Li3PS4 (#215) by revTPSS → formation enthalpy -1.00 eV/atom
CdMgSe7Zn5 (#8) by DFT (PBEsol) → vt (polycrystal) 2.155 km/s, elastic Debye temperature θD 250.5 K
AgNbWAl9 (Fmm2) by HSE06 hybrid DFT → density of states N(E) averaged over approximately EF ± 0.4 eV 0.247 states/eV per atom
Ba2GaNbO6 (#225) by PET-MAD-S 1.6 (machine-learned potential) → minimum optical phonon frequency ω_min at the Γ point (imaginary modes negative) 135.2 cm^-1, direction-averaged lattice contribution to the thermal conductivity at room temperature 7.850 W/m-K, isotopically pure lattice thermal conductivity κ_pure at room temperature, averaged over x, y and z 7.899 W/m-K
CN2Ru2Ti (#164) by HSE06 hybrid DFT → K0 265 GPa
Ag7Cu (Fmmm) by PET-OMAD-S (machine-learned potential) → minimum optical phonon frequency ω_min at the Γ point (imaginary modes negative) 71.52 cm^-1
AuPSe4 (#2) by HSE06+D3(BJ) → direction-averaged hole mass mh (harmonic mean) 1.360 mₑ, arithmetic mean of the Voigt and Reuss shear moduli 10.18 GPa, VRH-averaged elastic modulus E 26.03 GPa, Poisson's ratio (Voigt–Reuss–Hill average) 0.279
Ca2PtAuP2 (P-6m2) by HISS+SOC → K0 90 GPa
LiNaO4Se (#82) by PBEsol+D3 (remark: without LO-TO splitting) → top zone-centre optical mode 855 cm^-1
Ca2TiO4 (Pbam) by AM05 → volume per atom 12.0 A^3/atom
Mo3NbTa2 (#166), same cell size and shape as Hf2NbMo3 by r2SCAN meta-GGA → bulk resistivity at room temperature 31.8 μΩ cm
PbSSeZn (#156) by PET-OMat-S (machine-learned potential) → minimum optical phonon frequency ω_min at the Γ point (imaginary modes negative) 44.68 cm^-1, direction-averaged lattice contribution to the thermal conductivity at room temperature 2.622 W/m-K, phonon thermal conductivity κph in the plane normal to c at room temperature 3.005 W/m-K, c-axis lattice thermal conductivity at room temperature 1.857 W/m-K, isotopically pure lattice thermal conductivity κ_pure at room temperature, averaged over x, y and z 2.652 W/m-K
At4Cs3Fr (#229) by SCAN+rVV10 → direction-averaged hole mass mh (harmonic mean) 0.798 mₑ, E_mix (ref. FrAt and CsAt, both Pm-3m) 0.778 meV per atom
AsHgP (#156) by vdW-DF2 → volume per atom 30.5 A^3/atom
CN2Nb4Si (#25) by PBEsol+DMFT → largest persistent d-electron local moment in the paramagnet 0.098 μ_B, largest instantaneous d-shell magnetic moment 1.675 μ_B, quasiparticle mass enhancement 1/Z 1.079
Li2SrI4 (C2/m) by PET-OMat-S (machine-learned potential) → volume per atom 40.7 A^3/atom